Calculated properties

| crystal | space group | system | functional | result |
|---|---|---|---|---|
| magnesiochromite (Cr2MgO4) | - | temperature: 300, mass of: Cr, mass: 27.0 | Boltzmann equation in r²SCAN, with Cr's mass set to 27 | mean fractional linewidth ⟨Γ/ω⟩ at T = 300 K from the phonon BTE (r2SCAN, one element assigned a different mass) 0.36 %; off-diagonal share of the phonon thermal conductivity at 300 K from r2SCAN Boltzmann transport with one atomic species assigned a different mass 1.82 %; relative weight of four-phonon processes in the scattering of heat-conducting phonons at 300 K after changing the mass of one atomic species (r2SCAN Boltzmann transport) 4.2 %; mean free path Λ50 at which the normalized cumulative κ_lat reaches 0.5 (r²SCAN BTE, one element's mass modified, T = 300 K) 160.9 nm |
| NiMnO2 | R-3m | temperature: 300 | Boltzmann equation in r²SCAN+U | mean fractional linewidth ⟨Γ/ω⟩ at T = 300 K from the r2SCAN+U phonon Boltzmann equation 2.36 %; off-diagonal share of the phonon thermal conductivity at 300 K in an r2SCAN+U BTE calculation 1.63 % |